DFT results

InGaZnO4 in a low-density amorphous state at 4.75 g/cm³, O atom (bonded to 2 In and 1 Ga; 2.64 Å from the defect) at interstitial H (charge -1; as H on metal; nearest metals Zn at 1.7 Å, In at 2.1 Å, Zn at 2.9 Å, In at 2.9 Å and Ga at 3.3 Å) by LAK on r2SCAN geometries (remark: such values missed their lab check; a learned potential made the glass; usually not the lowest form at this charge) => quadrupole coupling C_Q of ¹⁷O 4.83 MHz
amorphous In-Ga-Zn oxide (In:Ga:Zn = 1:3:6), O atom (bonded to 2 Ga and 1 Zn at 1.86 to 2.05 Å), defect-free, quenched sample 3 by DFT (r2SCAN) (remark: such values missed their lab check; a learned potential made the glass) => quadrupole coupling C_Q of ¹⁷O -4.92 MHz, field-gradient asymmetry η 0.86
gaseous RuH3⁻, singlet, anion of: ruthenium trihydride by B2GP-PLYP-D3(BJ)//ωB97X-D3(BJ) (remark: a ground state's spin is unsure) => electronic energy of the triplet relative to the singlet 0.15 eV, electronic energy of the quintet relative to the singlet 0.67 eV
NiCl2(10-14) with one added NiCl2 unit, reaction Ni(hfac)* + Cl* + Hhfac(g) → Ni(hfac)2* + HCl(g) at the added Ni atom (originally bonded to 4 Cl), 1.44 nm² cell by HSE06-D3(BJ)//r2SCAN+rVV10 (remark: not checked against measurements; crowded by its periodic images) => reaction energy of the ligand's uptake -0.07 eV
free-standing (001) slab of tetragonal (P42/nmc) Hf0.5Zr0.5O2 with 6 cation layers, indexed using lattice parameters 3.6, 3.6 and 5.2 Å, alternating planes of hafnium and zirconium, uptake of 1 HCl per 26 Å² cell on each face by r2SCAN+rVV10 (remark: not checked against measurements) => energy of the crystal that it was cut from relative to the bulk monoclinic (P21/c) phase 94.5 meV per cation
amorphous In-Ga-Zn-O (In:Ga:Zn = 1:1:2), metal with a share of the trapped electrons at an O vacancy holding one H (charge -1; with two electrons trapped on metals) by r2SCAN ΔSCF (remark: not checked against measurements; a learned potential made the glass; without the cell's charged background, about 0.2 eV higher per unit of positive charge; most sites may ionize in a larger cell; most sites include a lasting rearrangement of the glass; most sites are probably less stable than at charge +1) => core-level In 3d binding-energy shift (relative to its element's mean in the defect-free film, mean over 14 sites where that is In) -0.35 eV, core-level In 3d binding-energy shift (relative to its element's mean in the defect-free film, lowest of 14 sites where that is In) -0.72 eV, core-level In 3d binding-energy shift (relative to its element's mean in the defect-free film, highest of 14 sites where that is In) 0.00 eV, core-level In 3d binding-energy shift (relative to its element's mean in the defect-free film, mean over the 3 sites where it's bonded to 3 O) -0.13 eV, core-level In 3d binding-energy shift (relative to its element's mean in the defect-free film, mean over the 9 sites where it's bonded to 4 O) -0.45 eV
dissociative electron attachment to gas-phase SbBr2(NH2) forming NH2⁻ and SbBr2 by r2SCAN-D4//ωB97X-D3(BJ) (remark: not checked against measurements) => thermochemical threshold energy at 0 K 2.09 eV
bare tungsten(110), reaction HfCp2Me2 → Hf(C5H5)2Me* + Me* (HfCp2Me2 = bis(cyclopentadienyl)dimethylhafnium) at a full inhibitor layer of bis(dimethylamino)dimethylsilane (bound by SiMe2(NMe2)2 → SiC4H12N* + C2H6N*; 1.3 per nm²), at a gas pressure of 10 Pa, in a 1.48 nm² simulation cell by transition-state theory on r2SCAN+rVV10 (remark: not checked against measurements; an unconfirmed saddle; the inhibitors move aside, over an unknown barrier; the product can fall back, so it assumes a further step that takes 1 s; with estimated vibrations) => log10 of the net rate per site in s⁻¹, ignoring competing reactions (150 °C) -24.4, log10 of the net rate per site in s⁻¹, ignoring competing reactions (250 °C) -22.9, log10 of the net rate per site in s⁻¹, ignoring competing reactions (350 °C) -21.8
MeNH2 adsorbed on β-Si3N4(0001) with 6.0 NH2 and 6.0 NH per nm², undissociated, 0.67 molecules/nm² by r2SCAN+rVV10 => net Bader charge on the adsorbate -0.03 e, vacuum level shift on adsorption 0.33 eV
an extra Li atom in amorphous In2O3, charge +1, mean over cells by r2SCAN+rVV10 on r2SCAN geometries (remark: not checked against measurements; a learned potential made the glass) => barrier to migrate 10 Å from its lowest site 1.41 eV
aqueous cleavage of the Si-O bond of Si(CH3)3-OSi(OH)3 (a cluster model of a silylated oxide or low-k film) by water (helped by NH3), 3 extra explicit H2O, [etchant] = 1 M, direct route, no adduct by ωB97M-V/SMD//B3LYP-D4 (remark: this method missed its lab check) => electronic energy of the reactant complex relative to the separated reactants -54.6 kJ/mol, electronic energy of the transition state relative to the separated reactants (Si-O forms, Si-O breaks and H transfer) 26.8 kJ/mol, electronic energy of the product complex relative to the separated reactants -40.7 kJ/mol
gallium zinc oxide (amorphous, 1 Ga per 1 Zn), O vacancy (charge +1; the missing O was bonded to 2 Ga and 1 Zn; nearest metals Ga at 1.8 Å, Zn at 2.2 Å, Ga at 2.9 Å, Zn at 2.9 Å and Ga at 3.2 Å) by DFT (r2SCAN) (remark: not checked against measurements; a learned potential made the glass; this form is never the stable one in HSE06) => standard deviation of the whole ESR pattern from In, Ga and H hyperfine splittings 107.3 mT, standard deviation of the whole ESR pattern from In, Ga and H hyperfine splittings (without the nucleus that adds most) 2.2 mT, participation ratio of the spin (as a share of a cell of about 160 atoms) 0.028